Relaxed structures from a DFT study of these cases:
- the reaction Ga(Me2amd)2* + F* + H(Me2amd)(g) → Ga(Me2amd)3* + HF(g) (Me2amd = N,N'-dimethylacetamidinate) at a top Ga atom (originally bonded to 5 F) on GaF3(01-12) at its fivefold site
- the reaction Ga(Me2amd)3* → Ga vacancy + Ga(Me2amd)3(g) (Me2amd = N,N'-dimethylacetamidinate) at a top Ga atom (originally bonded to 5 F) on GaF3(01-12) at its fivefold site
- the reaction Ga* + 3 F* → Ga vacancy + GaF3(g) at a top Ga atom (originally bonded to 5 F) on GaF3(01-12) at its fivefold site
- the reaction Ga* + 3 F* + 3 H(Me2amd)(g) → Ga vacancy + Ga(Me2amd)3(g) + 3 HF(g) (Me2amd = N,N'-dimethylacetamidinate) at a top Ga atom (originally bonded to 5 F) on GaF3(01-12) at its fivefold site
- the vacancy left by removing a top Ga atom (originally bonded to 5 F) and 3 F on GaF3(01-12) at its fivefold site
- the etch reaction GaF3(s) + 3 H(Me2amd)(g) → Ga(Me2amd)3(g) + 3 HF(g) (Me2amd = N,N'-dimethylacetamidinate) of bulk GaF3 (R-3c)
- a top Ga atom (originally bonded to 5 F) carrying 2 Me2amd (the surface has 2 F fewer; Me2amd = N,N'-dimethylacetamidinate) on GaF3(01-12) at its fivefold site
- a top Ga atom (originally bonded to 5 F) carrying 3 Me2amd (the surface has 3 F fewer; Me2amd = N,N'-dimethylacetamidinate) on GaF3(01-12) at its fivefold site

They can include metastable forms and reference structures, such as a clean host or a free molecule. Learned potentials proposed many of the starting structures, and made any amorphous part.

A slab (C12F141Ga48H27N6), relaxed in r2SCAN+rVV10 with the first 56 atoms held:
234
Lattice="14.2072 0 0 0.9766 14.1736 0 0 0 30" pbc="T T F"
F 6.819 0.623 6
F 13.922 0.623 6
F 3.511 4.167 6.001
F 10.614 4.166 6
F 7.306 7.71 6
F 14.411 7.71 6
F 3.999 11.253 6
F 11.103 11.253 6
F 2.131 0.551 7.268
F 9.235 0.551 7.268
F 4.355 1.89 7.332
F 11.459 1.89 7.331
F 5.927 4.095 7.269
F 13.031 4.095 7.268
F 1.047 5.433 7.332
F 8.151 5.433 7.331
F 2.62 7.638 7.269
F 9.723 7.638 7.268
F 4.843 8.977 7.332
F 11.947 8.977 7.331
F 6.415 11.182 7.269
F 13.519 11.181 7.269
F 1.536 12.52 7.332
F 8.639 12.52 7.331
Ga 0.254 0.226 7.605
Ga 7.357 0.226 7.605
Ga 4.05 3.77 7.606
Ga 11.153 3.77 7.605
Ga 0.742 7.313 7.606
Ga 7.846 7.313 7.605
Ga 4.538 10.857 7.606
Ga 11.642 10.857 7.605
Ga 3.792 0.278 8.02
Ga 10.896 0.278 8.02
Ga 0.484 3.821 8.02
Ga 7.588 3.821 8.02
Ga 4.28 7.365 8.02
Ga 11.384 7.365 8.02
Ga 0.973 10.908 8.02
Ga 8.076 10.908 8.02
F 7.137 2.047 8.249
F 14.241 2.047 8.249
F 2.252 3.317 8.225
F 9.355 3.317 8.225
F 3.829 5.591 8.25
F 10.933 5.591 8.249
F 6.048 6.86 8.226
F 13.151 6.86 8.225
F 7.626 9.134 8.249
F 14.729 9.134 8.25
F 2.74 10.403 8.226
F 9.844 10.403 8.225
F 4.318 12.678 8.249
F 11.421 12.678 8.249
F 6.536 13.947 8.225
F 13.639 13.947 8.225
F 8.383 6.97 9.449
F 4.592 3.426 9.455
F 11.676 3.446 9.465
F 1.222 7.01 9.524
F 5.073 10.53 9.452
F 12.125 10.568 9.496
F 1.738 14.101 9.484
F 8.858 14.086 9.467
F 3.433 0.888 9.711
F 10.509 0.901 9.702
F 7.22 4.426 9.713
F 14.298 4.392 9.711
F 10.992 7.945 9.711
F 3.946 7.967 9.715
F 14.803 11.5 9.696
F 7.695 11.554 9.692
F 6.274 7.96 10.836
F 13.339 7.954 10.826
F 1.558 9.317 10.82
F 8.604 9.354 10.814
F 5.764 0.893 10.862
F 12.871 0.916 10.893
F 1 2.213 10.936
F 8.115 2.259 10.881
F 2.47 4.367 10.853
F 9.574 4.452 10.867
F 4.85 5.762 10.86
F 11.92 5.787 10.897
F 2.952 11.523 10.884
F 10.058 11.564 10.909
F 5.305 12.87 10.881
F 12.375 12.897 10.895
Ga 7.566 0.482 11.21
Ga 4.282 4.008 11.189
Ga 11.381 4.025 11.21
Ga 8.082 7.571 11.175
Ga 4.748 11.082 11.19
Ga 0.448 0.427 11.272
Ga 11.862 11.11 11.288
Ga 0.957 7.567 11.355
Ga 8.306 11.126 11.432
Ga 4.026 0.468 11.481
Ga 11.113 0.499 11.455
Ga 0.712 3.992 11.461
Ga 7.835 4.036 11.478
Ga 4.527 7.544 11.498
Ga 11.651 7.584 11.489
Ga 1.199 11.028 11.451
F 15.046 12.876 11.748
F 2.231 0.049 11.806
F 9.3 0.092 11.844
F 10.813 2.338 11.834
F 6.029 3.604 11.841
F 7.557 5.86 11.847
F 2.765 7.068 11.806
F 9.819 7.163 11.83
F 11.271 9.392 11.829
F 13.609 10.635 11.799
F 6.501 10.697 11.805
F 8.005 12.958 11.842
F 3.772 2.3 11.864
F 13.109 3.573 11.855
F 0.454 5.757 11.884
F 4.265 9.387 11.86
F 7.7 8.256 12.926
F 7.152 1.153 12.985
F 3.887 4.658 12.97
F 11.013 4.697 13.004
F 0.582 8.103 12.997
F 4.396 11.732 12.973
F 0.162 1.002 13.094
F 11.627 11.717 13.075
F 11.652 0.25 13.207
F 8.423 3.676 13.24
F 5.171 7.203 13.219
F 1.69 10.59 13.221
F 8.798 10.775 13.181
F 4.548 0.123 13.27
F 1.296 3.593 13.261
F 12.179 7.209 13.275
F 2.158 12.938 13.819
F 12.49 9.566 14.199
F 9.544 1.171 14.38
F 6.32 4.472 14.394
F 13.475 4.551 14.389
F 8.66 6.008 14.414
F 10.105 8.074 14.437
F 6.785 11.77 14.372
F 4.772 2.426 14.529
F 3.144 8.137 14.506
F 13.958 11.843 14.493
F 9.105 13.154 14.529
F 2.461 0.863 14.577
F 11.951 2.547 14.608
Ga 4.494 4.226 14.615
Ga 8.291 7.816 14.575
Ga 5.001 11.348 14.624
Ga 7.763 0.78 14.653
Ga 11.642 4.372 14.665
F 5.467 9.592 14.678
Ga 0.676 0.307 14.778
Ga 12.15 11.292 14.869
Ga 1.561 11.494 14.877
Ga 11.302 0.731 15.038
Ga 12.035 7.977 15.05
Ga 8.538 11.351 15.007
Ga 4.265 0.637 15.135
Ga 0.889 3.786 15.072
Ga 8.111 4.268 15.06
Ga 4.754 7.747 15.11
F 10.307 10.868 15.17
F 13.094 0.211 15.308
F 2.766 3.925 15.34
F 6.66 7.345 15.323
F 3.322 10.93 15.335
F 11.742 13.092 15.276
F 6.14 0.323 15.416
F 10.004 4.017 15.445
F 8.117 9.46 15.393
F 7.668 2.431 15.493
F 4.517 5.82 15.475
F 11.733 6.048 15.504
F 4.867 12.947 15.532
F 0.537 2.05 15.552
H 2.192 6.568 15.841
F 13.823 7.964 15.794
F 1.762 13.039 16.104
F 0.946 10.349 16.205
F 0.474 4.478 16.627
F 10.92 1.185 16.695
F 7.759 4.884 16.669
H 10.063 6.973 16.708
N 11.297 8.672 16.726
F 8.168 11.733 16.693
F 3.956 1.196 16.768
N 12.392 10.744 16.753
C 2.279 6.701 16.92
N 4.604 8.26 16.997
H 13.58 12.443 17.016
H 6.282 9.598 17.157
H 3.181 6.209 17.276
C 10.236 7.855 17.32
N 2.298 8.113 17.274
Ga 14.729 8.802 17.299
C 11.59 9.831 17.317
H 1.413 6.242 17.387
H 9.302 8.417 17.41
C 3.442 8.761 17.428
C 12.782 11.924 17.543
H 6.558 7.921 17.627
C 5.831 8.731 17.65
H 11.959 12.631 17.669
H 12.965 5.961 17.755
H 4.23 10.72 17.878
H 2.478 10.575 18.015
C 3.419 10.06 18.18
H 10.507 7.486 18.312
H 9.887 10.358 18.445
H 13.164 11.631 18.514
N 13.728 7.685 18.599
C 10.938 10.117 18.639
C 13.186 6.355 18.745
H 5.644 8.982 18.693
N 14.433 9.696 19.096
H 11.38 10.968 19.141
H 13.899 5.669 19.212
H 12.262 6.347 19.331
H 10.965 9.251 19.299
H 3.516 9.875 19.253
H 1.036 11.588 19.379
C 13.888 8.573 19.563
C 14.873 10.755 19.974
H 1.475 10.439 20.643
H 14.056 11.139 20.596
C 13.539 8.362 20.995
H 12.949 7.459 21.135
H 12.992 9.219 21.388
H 14.455 8.268 21.585

A slab (C12F141Ga48H27N6), relaxed in r2SCAN+rVV10 with the first 56 atoms held:
234
Lattice="14.2072 0 0 0.9766 14.1736 0 0 0 30" pbc="T T F"
F 6.819 0.623 6
F 13.922 0.623 6
F 3.511 4.167 6.001
F 10.614 4.166 6
F 7.306 7.71 6
F 14.411 7.71 6
F 3.999 11.253 6
F 11.103 11.253 6
F 2.131 0.551 7.268
F 9.235 0.551 7.268
F 4.355 1.89 7.332
F 11.459 1.89 7.331
F 5.927 4.095 7.269
F 13.031 4.095 7.268
F 1.047 5.433 7.332
F 8.151 5.433 7.331
F 2.62 7.638 7.269
F 9.723 7.638 7.268
F 4.843 8.977 7.332
F 11.947 8.977 7.331
F 6.415 11.182 7.269
F 13.519 11.181 7.269
F 1.536 12.52 7.332
F 8.639 12.52 7.331
Ga 0.254 0.226 7.605
Ga 7.357 0.226 7.605
Ga 4.05 3.77 7.606
Ga 11.153 3.77 7.605
Ga 0.742 7.313 7.606
Ga 7.846 7.313 7.605
Ga 4.538 10.857 7.606
Ga 11.642 10.857 7.605
Ga 3.792 0.278 8.02
Ga 10.896 0.278 8.02
Ga 0.484 3.821 8.02
Ga 7.588 3.821 8.02
Ga 4.28 7.365 8.02
Ga 11.384 7.365 8.02
Ga 0.973 10.908 8.02
Ga 8.076 10.908 8.02
F 7.137 2.047 8.249
F 14.241 2.047 8.249
F 2.252 3.317 8.225
F 9.355 3.317 8.225
F 3.829 5.591 8.25
F 10.933 5.591 8.249
F 6.048 6.86 8.226
F 13.151 6.86 8.225
F 7.626 9.134 8.249
F 14.729 9.134 8.25
F 2.74 10.403 8.226
F 9.844 10.403 8.225
F 4.318 12.678 8.249
F 11.421 12.678 8.249
F 6.536 13.947 8.225
F 13.639 13.947 8.225
F 8.384 6.971 9.449
F 4.592 3.426 9.455
F 11.676 3.446 9.466
F 1.222 7.011 9.524
F 5.073 10.53 9.453
F 12.126 10.568 9.496
F 1.738 14.102 9.484
F 8.858 14.086 9.467
F 3.434 0.888 9.711
F 10.509 0.901 9.702
F 7.22 4.426 9.713
F 14.298 4.392 9.712
F 10.992 7.946 9.71
F 3.946 7.968 9.714
F 14.804 11.5 9.697
F 7.696 11.553 9.692
F 6.274 7.96 10.835
F 13.339 7.955 10.825
F 1.559 9.317 10.82
F 8.604 9.354 10.815
F 5.764 0.894 10.862
F 12.871 0.917 10.893
F 1 2.214 10.936
F 8.116 2.26 10.881
F 2.47 4.367 10.853
F 9.575 4.452 10.867
F 4.851 5.762 10.858
F 11.92 5.786 10.896
F 2.953 11.524 10.886
F 10.059 11.565 10.91
F 5.305 12.871 10.882
F 12.375 12.897 10.895
Ga 7.567 0.483 11.21
Ga 4.282 4.009 11.189
Ga 11.381 4.025 11.21
Ga 8.082 7.571 11.174
Ga 4.749 11.082 11.19
Ga 0.448 0.428 11.272
Ga 11.863 11.11 11.289
Ga 0.958 7.567 11.355
Ga 8.307 11.126 11.433
Ga 4.027 0.468 11.481
Ga 11.113 0.499 11.455
Ga 0.712 3.992 11.462
Ga 7.835 4.037 11.478
Ga 4.528 7.544 11.498
Ga 11.651 7.584 11.488
Ga 1.2 11.029 11.452
F 15.046 12.877 11.748
F 2.231 0.05 11.806
F 9.3 0.092 11.844
F 10.814 2.338 11.834
F 6.03 3.605 11.841
F 7.558 5.861 11.847
F 2.766 7.067 11.805
F 9.819 7.162 11.828
F 11.271 9.392 11.828
F 13.61 10.635 11.799
F 6.502 10.698 11.807
F 8.006 12.959 11.843
F 3.772 2.3 11.863
F 13.109 3.574 11.856
F 0.454 5.758 11.884
F 4.266 9.387 11.86
F 7.698 8.258 12.925
F 7.152 1.154 12.986
F 3.887 4.659 12.969
F 11.013 4.697 13.005
F 0.583 8.104 12.996
F 4.398 11.731 12.975
F 0.161 1.003 13.093
F 11.628 11.717 13.076
F 11.651 0.249 13.208
F 8.423 3.678 13.24
F 5.174 7.201 13.216
F 1.691 10.592 13.221
F 8.798 10.777 13.183
F 4.548 0.124 13.27
F 1.295 3.595 13.263
F 12.181 7.206 13.272
F 2.159 12.941 13.817
F 12.489 9.565 14.194
F 9.544 1.17 14.381
F 6.32 4.475 14.394
F 13.474 4.552 14.392
F 8.662 6.011 14.417
F 10.105 8.08 14.424
F 6.787 11.773 14.381
F 4.773 2.428 14.527
F 3.151 8.15 14.492
F 13.959 11.844 14.491
F 9.105 13.155 14.532
F 2.462 0.867 14.574
F 11.951 2.547 14.609
Ga 4.494 4.227 14.615
Ga 8.292 7.82 14.573
Ga 5.003 11.35 14.627
Ga 7.762 0.781 14.654
Ga 11.641 4.371 14.666
F 5.472 9.595 14.683
Ga 0.677 0.311 14.777
Ga 12.154 11.289 14.868
Ga 1.563 11.499 14.876
Ga 11.302 0.729 15.038
Ga 12.033 7.976 15.045
Ga 8.541 11.352 15.011
Ga 4.264 0.64 15.134
Ga 0.888 3.788 15.076
Ga 8.111 4.27 15.06
Ga 4.755 7.749 15.106
F 10.31 10.869 15.172
F 13.095 0.211 15.307
F 2.766 3.928 15.34
F 6.66 7.347 15.32
F 3.322 10.933 15.337
F 11.745 13.089 15.278
F 6.139 0.325 15.417
F 10.003 4.017 15.446
F 8.121 9.46 15.397
F 7.668 2.433 15.493
F 4.515 5.823 15.472
F 11.729 6.049 15.503
F 4.865 12.951 15.532
F 0.536 2.051 15.553
H 2.182 6.59 15.807
F 13.819 7.97 15.79
F 1.764 13.044 16.103
F 0.945 10.364 16.21
F 0.472 4.475 16.633
F 10.919 1.184 16.695
F 7.758 4.885 16.669
H 10.024 6.991 16.669
N 11.289 8.666 16.72
F 8.182 11.733 16.7
F 3.954 1.201 16.766
N 12.398 10.73 16.752
C 2.259 6.712 16.889
N 4.598 8.253 16.994
H 13.554 12.453 17.008
H 6.279 9.585 17.177
H 3.151 6.207 17.251
H 1.383 6.258 17.342
C 10.228 7.845 17.31
N 2.289 8.12 17.257
Ga 14.722 8.816 17.296
C 11.586 9.821 17.313
H 9.306 8.419 17.446
C 3.437 8.758 17.423
C 12.773 11.915 17.542
H 6.549 7.899 17.623
C 5.825 8.711 17.656
H 11.937 12.603 17.685
H 12.843 6.019 17.791
H 4.248 10.7 17.903
H 2.492 10.585 17.999
C 3.419 10.052 18.183
H 10.52 7.428 18.277
H 9.956 10.58 18.412
H 13.176 11.627 18.507
N 13.722 7.71 18.596
C 10.933 10.128 18.628
H 5.635 8.947 18.702
C 13.182 6.383 18.76
H 13.932 5.673 19.123
N 14.464 9.702 19.112
H 10.767 9.236 19.227
H 11.502 10.846 19.206
H 3.487 9.859 19.256
H 12.332 6.371 19.449
H 1.06 11.6 19.364
C 13.914 8.581 19.571
C 14.894 10.779 19.975
H 14.072 11.176 20.581
H 1.494 10.479 20.653
C 13.559 8.315 20.995
H 12.473 8.332 21.115
H 13.898 7.322 21.288
H 13.989 9.054 21.666

A slab (C12F141Ga48H27N6), relaxed in r2SCAN+rVV10 with the first 56 atoms held:
234
Lattice="14.2072 0 0 0.9766 14.1736 0 0 0 30" pbc="T T F"
F 6.819 0.623 6
F 13.922 0.623 6
F 3.511 4.167 6.001
F 10.614 4.166 6
F 7.306 7.71 6
F 14.411 7.71 6
F 3.999 11.253 6
F 11.103 11.253 6
F 2.131 0.551 7.268
F 9.235 0.551 7.268
F 4.355 1.89 7.332
F 11.459 1.89 7.331
F 5.927 4.095 7.269
F 13.031 4.095 7.268
F 1.047 5.433 7.332
F 8.151 5.433 7.331
F 2.62 7.638 7.269
F 9.723 7.638 7.268
F 4.843 8.977 7.332
F 11.947 8.977 7.331
F 6.415 11.182 7.269
F 13.519 11.181 7.269
F 1.536 12.52 7.332
F 8.639 12.52 7.331
Ga 0.254 0.226 7.605
Ga 7.357 0.226 7.605
Ga 4.05 3.77 7.606
Ga 11.153 3.77 7.605
Ga 0.742 7.313 7.606
Ga 7.846 7.313 7.605
Ga 4.538 10.857 7.606
Ga 11.642 10.857 7.605
Ga 3.792 0.278 8.02
Ga 10.896 0.278 8.02
Ga 0.484 3.821 8.02
Ga 7.588 3.821 8.02
Ga 4.28 7.365 8.02
Ga 11.384 7.365 8.02
Ga 0.973 10.908 8.02
Ga 8.076 10.908 8.02
F 7.137 2.047 8.249
F 14.241 2.047 8.249
F 2.252 3.317 8.225
F 9.355 3.317 8.225
F 3.829 5.591 8.25
F 10.933 5.591 8.249
F 6.048 6.86 8.226
F 13.151 6.86 8.225
F 7.626 9.134 8.249
F 14.729 9.134 8.25
F 2.74 10.403 8.226
F 9.844 10.403 8.225
F 4.318 12.678 8.249
F 11.421 12.678 8.249
F 6.536 13.947 8.225
F 13.639 13.947 8.225
F 8.383 6.97 9.448
F 4.592 3.425 9.455
F 11.676 3.445 9.466
F 1.222 7.01 9.523
F 5.073 10.53 9.453
F 12.125 10.568 9.496
F 1.738 14.102 9.484
F 8.858 14.087 9.467
F 3.434 0.888 9.711
F 10.508 0.9 9.703
F 7.219 4.426 9.713
F 14.297 4.391 9.712
F 10.991 7.945 9.71
F 3.945 7.969 9.714
F 14.804 11.5 9.697
F 7.697 11.553 9.693
F 6.274 7.96 10.833
F 13.339 7.953 10.825
F 1.559 9.316 10.82
F 8.604 9.354 10.815
F 5.764 0.894 10.862
F 12.871 0.916 10.894
F 0.999 2.213 10.936
F 8.115 2.26 10.882
F 2.468 4.366 10.852
F 9.574 4.451 10.868
F 4.85 5.762 10.857
F 11.919 5.785 10.896
F 2.953 11.523 10.886
F 10.059 11.565 10.911
F 5.305 12.87 10.882
F 12.375 12.897 10.896
Ga 7.566 0.483 11.21
Ga 4.281 4.009 11.187
Ga 11.38 4.023 11.21
Ga 8.081 7.571 11.174
Ga 4.75 11.082 11.191
Ga 0.448 0.427 11.272
Ga 11.863 11.109 11.29
Ga 0.957 7.566 11.355
Ga 8.307 11.126 11.434
Ga 4.026 0.468 11.48
Ga 11.113 0.498 11.456
Ga 0.711 3.991 11.462
Ga 7.834 4.037 11.478
Ga 4.526 7.544 11.496
Ga 11.65 7.582 11.487
Ga 1.2 11.028 11.452
F 15.046 12.876 11.747
F 2.231 0.049 11.805
F 9.3 0.092 11.845
F 10.813 2.337 11.834
F 6.028 3.606 11.842
F 7.556 5.861 11.847
F 2.765 7.066 11.804
F 9.818 7.161 11.828
F 11.27 9.391 11.827
F 13.61 10.634 11.799
F 6.502 10.698 11.807
F 8.005 12.959 11.843
F 3.771 2.3 11.863
F 13.108 3.573 11.856
F 0.453 5.757 11.884
F 4.267 9.387 11.859
F 7.697 8.259 12.924
F 7.153 1.155 12.986
F 3.884 4.659 12.967
F 11.012 4.693 13.005
F 0.582 8.102 12.997
F 4.399 11.73 12.976
F 0.161 1.003 13.092
F 11.628 11.714 13.078
F 11.648 0.248 13.209
F 8.421 3.678 13.241
F 5.174 7.199 13.214
F 1.692 10.592 13.221
F 8.8 10.777 13.184
F 4.549 0.124 13.269
F 1.292 3.595 13.264
F 12.179 7.203 13.271
F 2.16 12.941 13.815
F 12.482 9.56 14.192
F 9.544 1.169 14.387
F 6.317 4.477 14.395
F 13.473 4.551 14.397
F 8.66 6.012 14.417
F 10.103 8.08 14.422
F 6.788 11.775 14.379
F 4.773 2.429 14.523
F 3.155 8.165 14.48
F 13.959 11.839 14.491
F 9.106 13.156 14.531
F 2.463 0.869 14.569
F 11.95 2.544 14.613
Ga 4.492 4.227 14.612
Ga 8.29 7.821 14.573
Ga 5.004 11.351 14.628
Ga 7.762 0.782 14.655
Ga 11.639 4.368 14.667
F 5.475 9.598 14.692
Ga 0.679 0.31 14.776
Ga 12.155 11.283 14.871
Ga 1.564 11.5 14.875
Ga 11.302 0.723 15.041
Ga 12.029 7.971 15.044
Ga 8.541 11.353 15.01
Ga 4.264 0.641 15.132
Ga 0.888 3.785 15.078
Ga 8.108 4.271 15.061
Ga 4.751 7.75 15.104
F 10.31 10.87 15.18
F 13.095 0.207 15.303
F 2.764 3.925 15.341
F 6.657 7.348 15.319
F 3.323 10.935 15.339
F 11.747 13.083 15.281
F 6.139 0.326 15.417
F 10 4.016 15.446
F 8.12 9.462 15.397
F 7.666 2.434 15.493
F 4.507 5.824 15.467
F 11.725 6.046 15.5
F 4.866 12.953 15.531
F 0.536 2.047 15.554
H 2.174 6.615 15.773
F 13.812 7.972 15.789
F 1.768 13.048 16.101
F 0.946 10.374 16.215
F 0.472 4.465 16.638
F 10.923 1.175 16.7
F 7.757 4.889 16.669
H 10.023 6.972 16.665
N 11.279 8.654 16.721
F 8.182 11.739 16.698
F 3.954 1.206 16.763
N 12.403 10.709 16.754
C 2.233 6.723 16.857
N 4.586 8.241 16.992
H 13.539 12.446 17.014
H 3.111 6.2 17.23
N 2.274 8.125 17.243
H 6.278 9.555 17.197
H 1.343 6.276 17.288
C 10.214 7.831 17.304
Ga 14.709 8.829 17.296
C 11.577 9.808 17.313
H 9.288 8.401 17.424
C 3.426 8.752 17.419
C 12.764 11.899 17.546
H 6.531 7.863 17.629
C 5.813 8.681 17.665
H 11.919 12.576 17.69
H 12.83 6.035 17.791
H 4.253 10.681 17.921
H 2.496 10.583 18.004
C 3.416 10.04 18.19
H 10.498 7.42 18.275
H 10.037 10.743 18.407
H 13.168 11.616 18.512
N 13.713 7.724 18.596
C 10.925 10.136 18.623
H 5.62 8.909 18.713
C 13.177 6.395 18.758
H 13.933 5.684 19.11
N 14.472 9.708 19.121
H 10.61 9.255 19.171
H 3.475 9.838 19.263
H 11.58 10.731 19.253
H 1.057 11.61 19.376
H 12.334 6.377 19.456
C 13.915 8.589 19.576
C 14.896 10.786 19.985
H 14.072 11.177 20.592
H 1.497 10.489 20.663
C 13.559 8.318 20.998
H 12.473 8.325 21.116
H 13.906 7.326 21.288
H 13.983 9.058 21.672

A slab (C12F141Ga48H27N6), relaxed in r2SCAN+rVV10 with the first 56 atoms held:
234
Lattice="14.2072 0 0 0.9766 14.1736 0 0 0 30" pbc="T T F"
F 6.819 0.623 6
F 13.922 0.623 6
F 3.511 4.167 6.001
F 10.614 4.166 6
F 7.306 7.71 6
F 14.411 7.71 6
F 3.999 11.253 6
F 11.103 11.253 6
F 2.131 0.551 7.268
F 9.235 0.551 7.268
F 4.355 1.89 7.332
F 11.459 1.89 7.331
F 5.927 4.095 7.269
F 13.031 4.095 7.268
F 1.047 5.433 7.332
F 8.151 5.433 7.331
F 2.62 7.638 7.269
F 9.723 7.638 7.268
F 4.843 8.977 7.332
F 11.947 8.977 7.331
F 6.415 11.182 7.269
F 13.519 11.181 7.269
F 1.536 12.52 7.332
F 8.639 12.52 7.331
Ga 0.254 0.226 7.605
Ga 7.357 0.226 7.605
Ga 4.05 3.77 7.606
Ga 11.153 3.77 7.605
Ga 0.742 7.313 7.606
Ga 7.846 7.313 7.605
Ga 4.538 10.857 7.606
Ga 11.642 10.857 7.605
Ga 3.792 0.278 8.02
Ga 10.896 0.278 8.02
Ga 0.484 3.821 8.02
Ga 7.588 3.821 8.02
Ga 4.28 7.365 8.02
Ga 11.384 7.365 8.02
Ga 0.973 10.908 8.02
Ga 8.076 10.908 8.02
F 7.137 2.047 8.249
F 14.241 2.047 8.249
F 2.252 3.317 8.225
F 9.355 3.317 8.225
F 3.829 5.591 8.25
F 10.933 5.591 8.249
F 6.048 6.86 8.226
F 13.151 6.86 8.225
F 7.626 9.134 8.249
F 14.729 9.134 8.25
F 2.74 10.403 8.226
F 9.844 10.403 8.225
F 4.318 12.678 8.249
F 11.421 12.678 8.249
F 6.536 13.947 8.225
F 13.639 13.947 8.225
F 4.594 3.44 9.456
F 11.682 3.42 9.454
F 1.232 7.022 9.501
F 8.333 7.003 9.474
F 5.074 10.534 9.462
F 12.163 10.537 9.458
F 1.719 14.119 9.52
F 8.871 14.077 9.461
F 3.442 0.878 9.715
F 10.549 0.878 9.721
F 7.219 4.43 9.705
F 14.304 4.356 9.721
F 3.92 7.969 9.712
F 10.924 8.013 9.659
F 7.71 11.517 9.712
F 14.807 11.497 9.716
F 13.297 7.974 10.717
F 5.787 0.9 10.846
F 2.477 4.403 10.829
F 9.58 4.421 10.837
F 11.91 5.776 10.811
F 1.546 9.338 10.813
F 8.142 2.25 10.859
F 4.832 5.786 10.886
F 6.232 7.971 10.874
F 8.597 9.339 10.936
F 2.956 11.515 10.864
F 10.063 11.518 10.889
F 5.338 12.863 10.877
F 12.383 12.868 10.927
F 12.894 0.877 10.978
F 1.004 2.219 11.045
Ga 7.581 0.484 11.203
Ga 4.274 4.012 11.197
Ga 11.387 4.008 11.188
Ga 8.03 7.554 11.236
Ga 4.747 11.1 11.204
Ga 11.875 11.083 11.207
Ga 0.493 0.414 11.342
Ga 0.914 7.591 11.311
Ga 11.615 7.563 11.358
Ga 4.052 0.466 11.486
Ga 11.133 0.486 11.491
Ga 0.73 4.034 11.496
Ga 7.836 4.019 11.46
Ga 4.48 7.56 11.498
Ga 1.219 11.033 11.495
Ga 8.3 11.127 11.474
F 9.807 7.084 11.721
F 9.318 0.07 11.837
F 3.766 2.298 11.845
F 6.036 3.584 11.815
F 7.526 5.826 11.846
F 14.57 5.826 11.783
F 2.714 7.119 11.841
F 11.346 9.376 11.809
F 6.497 10.707 11.847
F 13.596 10.681 11.845
F 8.023 12.962 11.84
F 3.251 14.156 11.81
F 10.835 2.32 11.856
F 13.103 3.605 11.867
F 4.234 9.404 11.86
F 0.926 12.849 11.863
F 14.663 8.197 12.907
F 7.213 1.156 12.978
F 3.934 4.67 12.97
F 10.994 4.726 12.957
F 7.595 8.141 13.004
F 11.474 11.613 13.048
F 4.333 11.75 12.987
F 4.645 0.105 13.23
F 0.221 0.842 13.169
F 8.463 3.684 13.213
F 1.362 3.903 13.239
F 12.077 7.218 13.177
F 11.611 0.118 13.257
F 5.013 7.284 13.29
F 1.731 10.661 13.273
F 8.831 10.896 13.253
F 9.925 8.524 13.767
F 2.548 0.922 14.34
F 8.792 6.069 14.338
F 9.571 1.093 14.432
F 4.902 2.438 14.416
F 6.368 4.536 14.353
F 13.406 4.703 14.395
F 6.701 11.769 14.402
F 11.937 2.499 14.478
Ga 4.535 4.22 14.619
Ga 11.65 4.299 14.586
F 5.393 9.573 14.56
F 13.748 11.316 14.64
F 9.147 13.155 14.574
Ga 7.763 0.802 14.673
Ga 8.353 7.876 14.684
Ga 4.903 11.369 14.657
F 1.787 12.78 14.74
Ga 11.269 7.765 14.756
Ga 11.95 11.284 14.753
Ga 0.782 0.558 14.974
Ga 8.15 4.329 15.005
F 1.573 6.07 14.991
F 3.065 8.053 14.962
F 12.195 9.322 15.04
Ga 4.254 0.693 15.076
Ga 11.352 0.721 15.07
F 0.525 2.486 15.145
Ga 1.01 4.31 15.11
Ga 8.458 11.424 15.069
Ga 4.867 7.788 15.161
Ga 1.413 10.903 15.155
F 8.035 9.579 15.349
F 6.151 0.313 15.391
F 13.135 0.346 15.38
F 2.903 3.816 15.408
F 10.037 3.993 15.411
F 4.58 5.852 15.44
F 11.618 6.069 15.422
F 6.746 7.334 15.388
F 0.934 9.061 15.351
F 7.703 2.475 15.458
F 3.353 10.774 15.457
F 10.314 10.923 15.481
F 4.786 13.007 15.494
F 11.896 12.989 15.452
F 9.846 7.767 16.008
Ga 1.766 7.609 16.398
F 7.802 4.934 16.616
H 14.066 12.746 16.564
F 1.323 0.432 16.655
F 10.941 1.242 16.699
F 4.07 1.36 16.684
F 8.063 11.852 16.724
H 6.135 9.888 16.823
N 0.322 4.508 16.931
N 4.841 8.258 17.045
H 13.587 8.825 17.033
N 1.063 11.121 17.037
N 14.227 6.84 17.062
H 12.272 7.658 17.244
H 1.154 2.651 17.448
C 13.921 5.589 17.424
C 14.636 12.391 17.412
H 13.612 2.658 17.535
H 2.368 4.784 17.49
N 3.222 6.681 17.486
C 13.31 7.89 17.507
C 5.882 9.139 17.567
C 0.296 3.263 17.722
H 1.145 13.175 17.655
C 4.33 7.315 17.84
H 6.81 8.611 17.807
N 1.731 9.033 17.946
C 1.464 10.333 18.04
C 3.011 5.382 18.117
H 11.902 5.859 18.073
H 3.948 4.837 18.236
H 13.938 12.248 18.239
C 12.819 5.392 18.435
H 5.534 9.67 18.456
H 12.608 4.344 18.613
H 13.326 8.036 18.592
H 0.368 3.482 18.788
H 5.909 6.299 18.841
H 2.532 5.461 19.103
C 5.062 6.945 19.1
H 1.571 7.295 19.095
C 1.808 8.345 19.238
H 1.853 12.053 19.261
H 13.063 5.874 19.386
C 1.603 11.005 19.391
H 5.473 7.83 19.579
H 2.798 8.397 19.706
H 4.431 6.42 19.81
H 1.082 8.74 19.95
H 2.387 10.532 19.976
H 14.886 10.954 19.973
